Calculated properties

[r2SCAN-D4//ωB97X-D3(BJ)] the gas-phase abstraction Cu(dmap)2 + OH → Cu(CH3N(CH2)CH2CH(CH3)O)(dmap) + H2O, dmap: 1-dimethylamino-2-propoxide (remark: the same calculation in ωB97M-V missed its lab check on transition metals' reaction enthalpies): heat of reaction ΔH at 298 K = -205.3 kJ mol⁻¹
[HSE06 hybrid DFT] O vacancy with added H near the amorphous La₂O₃/amorphous SiO₂ interface, 1.6 Å into the a-SiO₂ from interface 1 (remark: one site in one model; the defect moves or rebonds away from this site; the passivant doesn't stay bonded at the defect; an unsure charge correction; its depth differs with its charge; not checked against measurements): ΔE of the passivation reaction with H₂ molecules as reference, EF = midgap of a-La₂O₃ (ΔE < 0 exothermic) = -1.27 eV
[RPBE//rev-vdW-DF2] an adlayer of atomic Cu on Al/Cu-terminated θ-CuAl2(101), 1.41 nm² cell (remark: not checked against measurements; the surface itself rearranges): adlayer formation energy per adsorbate at 6.4/nm², with bulk Cu as the reference state = -0.17 eV, adlayer formation energy per adsorbate at 23.4/nm², with bulk Cu as the reference state = 0.03 eV
[r2SCAN+rVV10] bare Nb(110), reaction H2O → OH* + H* (dissociative adsorption), 1.23 nm² cell: TS bond length of the H–O bond that is cleaved = 1.10 Å, lower limit of the transition-state imaginary frequency = 489 1/cm
[r2SCAN on r2SCAN+rVV10 geometries] 2H-phase MoS₂ (P63/mmc) with 4.17% Sn-for-Mo substitution (dopant concentration 7.7×10²⁰ cm⁻³), bulk layered, fixed cell of the undoped crystal (r2SCAN+rVV10), periodic neutral dopants, C2v site, SOC excluded (remark: not checked against measurements; another form is close in energy, and other methods may prefer it; its carriers are neither clearly free nor bound): energy of the conduction valley at K relative to the band edge in the undoped host = 0.064 eV, doping-induced change in the energy of the K electron valley above the conduction band edge = 0.053 eV
[HSE06 hybrid DFT] orthorhombic-phase (100) Hf₀.₅Zr₀.₅O₂ on top of a-SiO₂, Hf atom (bonded to 6 O at 1.96 to 2.82 Å and 1 H at 1.98 Å; bonded to the added H; 1.3 Å into the orthorhombic Hf0.5Zr0.5O2 from the interface) at an O vacancy with added H (charge +1; 0.4 Å into the orthorhombic Hf0.5Zr0.5O2 from the interface) in a stack (remark: one small model of the interface; the alloy is an ordered stand-in; includes a wider rearrangement of the stack): q_Hf (IAO, ground state) = 1.51 e
[HSE06 on r2SCAN+rVV10 geometries] PtSe₂ monolayer on a polar CuBiP₂S₆ monolayer, PtSe₂(√3×√3)/polar layer(1×1), interlayer twist 30°, polar layer strained to commensurability, its Cu side at the interface, its dipole toward the interface (remark: not checked against measurements): valence band maximum relative to the vacuum above (at 0.24 of the way from Γ to K in the supercell's folded zone) = -6.103 eV, layer-projected weight of the valence band maximum (VBM) on layer 1 from the bottom = 20 %, layer-projected weight of the valence band maximum (VBM) on layer 2 from the bottom = 80 %, conduction band minimum relative to the vacuum above (at 0.71 of the way from Γ to K in the supercell's folded zone) = -4.162 eV, CBM weight on layer 1 from the bottom = 6 %, CBM weight on layer 2 from the bottom = 94 %
[transition-state theory on HSE06-D3(BJ)//r2SCAN+rVV10 with a ωB97M-V cluster correction] α-cristobalite SiO₂(101) slab with 4.9 single Si–OH groups per square nanometer of surface, reaction O-SiH3* + MeOH → O-SiH2(OMe)* + H2 (co-reactant's ligand exchange; following O-H* + SiH3(NiPr2) → O-SiH3* + HNiPr2; the grafted Si is bonded to one O of the surface), cell area 1.63 nm² (remark: r2SCAN+rVV10 missed its lab check on barriers; a higher saddle may lie on the way): common logarithm of the reaction rate in s⁻¹ per open site under 1 Torr of reactant gas at 100 °C = -11.3, common logarithm of the reaction rate in s⁻¹ per open site under 1 Torr of reactant gas at 200 °C = -9.0, common logarithm of the reaction rate in s⁻¹ per open site under 1 Torr of reactant gas at 300 °C = -7.5, common logarithm of the reaction rate in s⁻¹ per open site under 1 Torr of reactant gas at 400 °C = -6.5, log10(kf/s⁻¹) at 100 °C starting from the adsorbed pre-reaction complex = -9.5, log10(kf/s⁻¹) at 200 °C starting from the adsorbed pre-reaction complex = -5.3
[LAK on r2SCAN geometries] P-4m2 phase of GaAlAs₂ with tellurium substituted for 3.12% of its arsenic atoms (6.8×10²⁰ dopants per cm³), ordered alloy, neutral dopants in a periodic supercell, undoped r2SCAN lattice parameters, without SOC (remark: not checked against measurements): shift of the valence band maximum on doping, referenced to the host atomic cores = -0.051 eV, valence-band-edge spectral weight after doping = 100 %, Te character at the top of the valence band = 2.7 %, conduction-band shift ΔEc relative to the undoped crystal, aligned at the host cores = -0.049 eV, fraction of spectral weight preserved at the conduction band edge = 99 %, Te character at the bottom of the conduction band = 1.9 %
[DD-PBE0 on HSE06 geometries] 4H-SiC in P63mc, Si on C's site next to interstitial F, 4H polytype, charge 0, spin 1/2, on the hexagonal site of C, about Cs symmetry, nucleus: Si with 1 F at 1.90 Å and 4 Si at 2.18 to 2.24 Å, part of the defect and with the most spin (remark: this charge is never the stable one; the isotropic part lacks core polarization): ²⁹Si a_iso = -24.5 MHz, A_dip(²⁹Si) (A∥ = A_iso + 2A_dip) = -32.7 MHz
[ωB97X-D3(BJ)] gas-phase reaction Ru(acac)2(CO) + SiH3NHSiH3 → RuH(N(SiH3)2)(acac)2(CO), second reactant: a molecular model of an imide bridge; surface modeled: silicon nitride; acac: acetylacetonate: Hirshfeld charge q_Ru in reactant 1 = 0.49 e, r(H-N) for the reacting bond of reactant 2 = 1.01 Å, Mayer bond order of the reacting H-N bond in the second reactant = 0.91
[r2SCAN meta-GGA] vacant O site in amorphous Sn–Zn oxide (Sn:Zn = 1:2), mean over sites, Fermi level at the conduction band minimum, against ½O₂ (remark: a learned potential made the glass; not checked against measurements; some of its traps are shallow in r2SCAN, and may ionise in a larger cell): energy of formation for charge state 0 = 3.34 eV
[binary-encounter-Bethe (BEB) theory on G0W0 levels//ωB97X-D3(BJ)] gaseous LiCp, name: (cyclopentadienyl)lithium (remark: not checked against measurements): Maxwell-averaged electron ionisation rate coefficient ⟨σv⟩ at Te = 2 eV = 1e-15 m³/s, Maxwell-averaged electron ionisation rate coefficient ⟨σv⟩ at Te = 3 eV = 5.7e-15 m³/s, Maxwell-averaged electron ionisation rate coefficient ⟨σv⟩ at Te = 5 eV = 2.8e-14 m³/s, Maxwell-averaged electron ionisation rate coefficient ⟨σv⟩ at Te = 10 eV = 1.2e-13 m³/s
[HSE06 on r2SCAN geometries] amorphous In-Ga oxide (In:Ga = 1:2), O atom (bonded to 1 In and 3 Ga; 3.93 Å from the defect) at an O vacancy with one H 3.6 Å away (charge -1; as H on metal; the missing O was bonded to 1 In and 2 Ga; the metals nearest to the vacant site are In at 1.5 Å, Ga at 1.7 Å, In at 2.5 Å, Ga at 3.0 Å and Ga at 3.3 Å) (remark: such values missed their lab check; a learned potential made the glass; metals trap two of the electrons, and in HSE06 such forms are almost never as stable as charge +1): ¹⁷O quadrupolar coupling constant C_Q = 2.77 MHz
[PBEsol on HSE06 geometries] MgO, interstitial hydrogen atom next to a substitutional gallium impurity at the magnesium site, charge -1, spin 1/2, about C3v symmetry, nucleus: O with 6 Mg at 2.03 to 2.19 Å and 1 H at 2.09 Å, 3.7 Å from the atom with the most spin (remark: this charge is never the stable one): isotropic hyperfine parameter a for ¹⁷O = -18.3 MHz, ¹⁷O dipolar hyperfine coupling T (A∥ = a_iso + 2T) = -4.69 MHz, ¹⁷O NQCC = 0.80 MHz, site spin magnetisation (Voronoi-cell integration) = 0.028 electrons
[rev-vdW-DF2] pristine m-ZrO₂(001), ordered monolayer of the carboxylic acid C11H5F17O2 (R-COOH → RCOO* + H*, R = 1H,1H,2H,2H-perfluorodecyl, H* on a surface anion) (remark: not checked against measurements; the surface may rebuild to a lower form; a small difference, which magnifies errors; at one density or more, includes a rearrangement of the surface): reaction energy per additional molecule as coverage goes from 1.86 to 2.48 nm⁻² (negative if favourable) = -2.9 eV, reaction energy per additional molecule as coverage goes from 2.48 to 3.73 nm⁻² (negative if favourable) = -2.5 eV
[optB88-vdW on rev-vdW-DF2 geometries] bare (100)-oriented TiC surface, ordered monolayer of the thiol C8H18S (R-SH → RS* + ½ H2, R = octyl) (remark: not checked against measurements; a small difference, which magnifies errors): reaction energy per additional molecule as coverage goes from 3.57 to 4.29 nm⁻² (negative if favourable) = -0.8 eV, reaction energy per additional molecule as coverage goes from 4.29 to 5.36 nm⁻² (negative if favourable) = -1.2 eV
[rev-vdW-DF2] CO bound to the Si-terminated (210) face of HfSi (unit cell with b < c < a): vibrational zero-point energy change accompanying adsorption = 0.06 eV, net atoms-in-molecules (AIM) charge of the adsorbate = -0.93 e, ΔΦ_ads at an area of 1.07 nm² per adsorbate = 0.29 eV, maximum harmonic vibrational wavenumber of the adsorbate = 1527 1/cm
[r2SCAN+rVV10 on rev-vdW-DF2 geometries] bare (111)-oriented palladium surface, ordered monolayer of the phosphonic acid C8H19O3P (R-PO(OH)2 → RPO3H* + ½ H2, R = octyl), 5.09 molecules/nm², 1 per cell (remark: not checked against measurements; r2SCAN+rVV10's magnetism here may be an artefact): energy of reaction per attached molecule starting from the unfunctionalised substrate and the gas (negative if downhill) = -1.70 eV, work function of the unfunctionalized surface = 5.34 eV
[DFT (PBEsol)] Ir(111) with no preadsorbed species, band of the bend of SiH bonded to Cl and two Ir (the lower in wavenumber of 2 such; one mode per cell) at the reacting site before the step SiH2Cl* → SiH2* + Cl* (earlier: SiH2Cl2 dissociates at its bond to Cl), 1.0 nm² surface cell (remark: not checked against measurements; one H had left the Si atom beforehand, which the equation doesn't show): out-of-plane IR intensity per cell = 1.6 km/mol
[HSE06 ΔSCF on r2SCAN geometries] InGaZnO₄ quenched into the amorphous state at 3 K ps⁻¹, O atom (of a hydroxyl; neighbours Zn at 2.08 Å (which has 3 O), In at 2.15 Å (6 O), In at 2.43 Å (6 O); H at 0.968 Å; 0.97 Å from the defect) at interstitial H (charge -1; as a hydroxyl; nearest metals Zn at 2.5 Å, In at 2.6 Å, In at 2.7 Å, In at 2.7 Å and In at 2.7 Å) (remark: a learned potential made the glass; metals trap two of the electrons, and in HSE06 such forms are almost never as stable as charge +1; includes a lasting rearrangement of the glass; without the cell's charged background, about 0.2 eV higher per unit of positive charge): core-electron binding energy shift ΔCEBE of O 1s from the O mean in the defect-free film = 1.48 eV
[r2SCAN+rVV10] clean GaAs(110), strained by +3.0% in its plane, reaction AsH3(g) → AsH2* + H* (dissociative adsorption; AsH2 goes to the Ga atom and H to the As atom) at two bonded surface atoms (bare Ga and bare As), 1.44 nm² cell: R(As-Ga) in the transition-state geometry, new bond = 2.48 Å, R(H-As) in the transition-state geometry, new bond = 1.80 Å, TS bond length of the As–H bond that is cleaved = 1.84 Å, lower limit of the transition-state imaginary frequency = 837 1/cm
[r2SCAN ΔSCF on r2SCAN+rVV10 geometries] bare (001) surface of monoclinic HfO₂, surface Hf atom (bonded to 6 O, and to F of the adsorbate; 1.2 Å below the adsorbate-free surface's top heavy atom) beside intact adsorbed hexafluorobutadiene, adsorbate coverage of 0.95 per nm² (remark: its lab check passed, but had no case like this; the surface is metastable, as it has a lower form; its calibration, in a metal, may not carry over; at best metastable, as a reacted form is lower; a bond of the surface opens; less sure for a transition metal in a compound): Hf 4f7/2 binding energy (referenced to the vacuum level of the adsorbate-free surface, calibrated to one measured line) = 22.38 eV
[PBE0-D3(BJ)/SMD//B3LYP-D4 with no outer waters] aqueous conversion of [Hf(C9H6NO)(OH)3(H2O)] (distorted octahedral, singlet, ligand bound by 1 phenolic O and 1 ring N) to [Hf(C9H6NO)(OH)3(H2O)2] (octahedral, singlet, ligand bound by 1 phenolic O), balanced by liquid water; ligand, in any protonation state: 8-hydroxyquinolinate (remark: not checked against measurements): standard free energy change ΔG° at 25 °C = 17.6 kJ mol⁻¹
[DFT (PBEsol)] β-Si3N4(0001) with 6.0 NH2 and 6.0 NH per nm², band of the symmetric C-H stretch of CH2 bonded to C and N (mixed with the symmetric C-H stretch of CH3 bonded to N; one mode per cell) at the reacting site before the step N-Hf(NH2)(NEtMe)2* + NH3 → N-Hf(NH2)2(NEtMe)* + HNEtMe (earlier: Hf(NEtMe)4 binds at N-H and loses NEtMe as HNEtMe, then NH3 replaces the grafted group's NEtMe with NH2, releasing HNEtMe), 1.5 nm² cell (remark: such values missed their lab check in r2SCAN+rVV10): harm. freq. = 2809 1/cm
[rev-vdW-DF2] step N₂O* → NO* + N* on DMBD-precovered Ru(0001) (1.3 DMBD/nm²), 1.59 nm² cell, dmbd: 2,3-dimethylbutadiene (remark: this method missed its lab check on clean surfaces' barriers; the clean surface's value is doubtful; the clean surface's cell may differ in width): change in transition-state energy from the clean surface, with both energies relative to the gas = -0.18 eV
[r2SCAN meta-GGA] amorphous mixed oxide of indium, gallium and zinc in the atomic proportions 2:3:1, O atom (bonded to 1 In and 2 Ga; 2.63 Å from the defect) at interstitial H (charge -1; as a hydroxyl; nearest metals Ga at 2.3 Å, Ga at 2.3 Å, Ga at 2.7 Å, In at 2.8 Å and In at 2.9 Å) (remark: such values missed their lab check; a learned potential made the glass; metals trap two of the electrons, and in HSE06 such forms are almost never as stable as charge +1): ¹⁷O quadrupolar coupling constant C_Q = 5.67 MHz, quadrupole asymmetry parameter η = 0.05
[rev-vdW-DF2//r2SCAN+rVV10] otherwise clean GaN(10-10), with one Mg atom in the nearest like top site that isn't bonded to the site, reaction H* + H* → H2(g) (recombinative desorption) at two bonded surface atoms (Ga-H and N-H), 1.32 nm² cell (remark: not checked against measurements): E_rxn to fully separated products = 1.61 eV, reaction energy to the adsorbed products, before desorption = 1.51 eV, E_des (product) = 0.10 eV
[r2SCAN meta-GGA] amorphous mixed oxide of indium, gallium and zinc in the atomic proportions 4:1:1, O atom (bonded to 2 In and 1 Ga; 3.15 Å from the defect) at an O vacancy (charge 0; the missing O was bonded to 2 In, 1 Ga and 1 Zn; nearest metals Zn at 1.7 Å, Ga at 2.0 Å, In at 2.4 Å, In at 2.6 Å and Ga at 3.2 Å) (remark: such values missed their lab check; a learned potential made the glass): ¹⁷O quadrupolar coupling constant C_Q = 5.44 MHz, quadrupole asymmetry parameter η = 0.29
[r2SCAN meta-GGA] AlAs, substitutional oxygen impurity at the arsenic site next to a substitutional oxygen impurity at the arsenic site, charge +2, C2v symmetry, local vibrational mode: the 6th highest of 10 found about its light atoms, in a phonon gap (remark: further local modes may be missing): fraction of the mode's kinetic energy on one of the two O atoms of the defect = 0.16, fraction of the mode's kinetic energy on the other of the two defect O atoms = 0.16, normalised kinetic energy distribution (KED) weight of the Al atom contributing more to the mode out of 2 nearby = 0.07, fraction of the mode's kinetic energy on a nearby Al atom (smaller contribution of 2 such atoms) = 0.07, fraction of the mode's kinetic energy on an Al atom 1.94 Å from the defect's O (largest fraction among 4 such atoms) = 0.06, fractional contribution to the mode's kinetic energy from the 2nd largest contributor of 4 aluminum atoms 1.94 Å from the defect's oxygen = 0.06
[r2SCAN+rVV10] bare Al(111), reaction OMe* + H* → MeOH (ligand's removal by adsorbed hydrogen; following MeOH → OMe* + H*), 1.10 nm² cell (remark: not checked against measurements): activation energy = 1.14 eV, reverse reaction barrier relative to the adsorbed product state = 0.65 eV
[ωB97M-V/SMD//B3LYP-D4] aqueous Zr-O scission with the HF/H₃O⁺ pair as the etchant (ZrF₃-OZr(OH)₃ cluster for ZrO₂), explicit solvation by 3 extra waters, 1 molar etchant in preassociated form, bond from metal to entering group formed first (remark: this method missed its lab check; the change with temperature is unreliable; the metal has fewer neighbors than in many solids, so may react far more easily than its film; the metal may hold too few waters; ωB97M-V's barriers on metals are below measured ones; forms with a further bridge, which can be much lower, were left out): overall free-energy barrier ΔG‡ (80 °C, largest climb from the reactants or any earlier minimum) = 40.9 kJ mol⁻¹, decadic logarithm of the Eyring–Polanyi rate per bond in s⁻¹ at 80 °C with the pre-formed etchant complex at 1 mol dm⁻³ = 6.8